DFT results

amorphous In-Zn oxide (In:Zn = 1:3), Zn atom (neighbours O at 1.93, 1.99 and 1.99 Å; H at 1.66 Å; nearest metal Zn at 2.82 Å; 1.66 Å from the defect) at an O vacancy holding one H (charge -1; as H on metal; the missing O was bonded to 1 In and 3 Zn; nearest metals In at 1.5 Å, Zn at 1.8 Å, Zn at 1.9 Å, Zn at 2.2 Å and In at 3.3 Å) | LAK ΔSCF on r2SCAN geometries (remark: not checked against measurements; a learned potential made the glass; it may ionize in a larger cell; metals trap two of the electrons, and in HSE06 such forms are almost never as stable as charge +1; without the cell's charged background, about 0.2 eV higher per unit of positive charge) | Zn 2p BE shift vs. mean Zn BE of the defect-free film 0.03 eV
amorphous ternary oxide containing gallium and zinc in a mole ratio of 1 to 2, Zn atom (neighbours O at 1.93, 1.96 and 2.03 Å; H at 1.60 Å; nearest metal Zn at 2.91 Å; 1.6 Å from the defect) at an O vacancy holding two H (charge 0; as two H on metals; the missing O was bonded to 4 Zn; nearest metals Zn at 1.6 Å, Zn at 1.8 Å, Zn at 2.3 Å, Zn at 2.6 Å and Zn at 3.4 Å) | LAK ΔSCF on r2SCAN geometries (remark: not checked against measurements; a learned potential made the glass) | Zn 2p BE shift vs. mean Zn BE of the defect-free film 0.11 eV
amorphous phase of In-Ga-Zn-O with 1:2:1 cation stoichiometry, Zn atom (neighbours O at 1.98, 1.98, 2.00 and 2.01 Å; nearest metal Ga at 2.79 Å), pristine, quenched model 6 | LAK ΔSCF on r2SCAN geometries (remark: not checked against measurements; a learned potential made the glass) | Zn 2p BE shift vs. mean Zn BE of the defect-free film 0.05 eV
amorphous phase of In-Ga-Zn-O with 2:3:1 cation stoichiometry, random atom, no defects | HSE06 ΔSCF on r2SCAN geometries (remark: not checked against measurements; a learned potential made the glass) | Zn 2p BE shift vs. the defect-free film's Zn mean (average of the 4 sites with 5 O as bonded neighbors) 0.09 eV
amorphous Ga-Zn oxide (Ga:Zn = 1:1), Zn atom (neighbours O at 1.95, 1.97, 2.00 and 2.04 Å; nearest metal Ga at 3.04 Å; 2.01 Å from the defect) at an O vacancy (charge +2; the missing O was bonded to 2 Ga and 1 Zn; nearest metals Ga at 1.6 Å, Ga at 2.0 Å, Zn at 2.0 Å, Zn at 3.0 Å and Zn at 3.4 Å) | HSE06 ΔSCF on r2SCAN geometries (remark: not checked against measurements; a learned potential made the glass; includes a lasting rearrangement of the glass; without the cell's charged background, about 0.2 eV higher per unit of positive charge) | Zn 2p BE shift vs. mean Zn BE of the defect-free film -0.02 eV
amorphous phase of In-Ga-Zn-O with 2:1:2 cation stoichiometry, Zn atom (with a share of the trapped electrons; neighbours O at 1.95 and 2.05 Å; H at 1.69 Å; nearest metal In at 2.54 Å; 1.69 Å from the defect) at an O vacancy with one H 2.2 Å away (charge -1; as H on metal; the missing O was bonded to 2 In and 1 Zn; the metals nearest to the vacant site are Zn at 1.7 Å, In at 2.0 Å, In at 2.4 Å, Zn at 2.9 Å and Ga at 3.5 Å) | LAK ΔSCF on r2SCAN geometries (remark: not checked against measurements; a learned potential made the glass; metals trap two of the electrons, and in HSE06 such forms are almost never as stable as charge +1; without the cell's charged background, about 0.2 eV higher per unit of positive charge) | Zn 2p BE shift vs. mean Zn BE of the defect-free film 0.38 eV